Calculated properties

- Au3 Zn1 in P-6m2: rSCAN ΔEf -0.1 eV atom⁻¹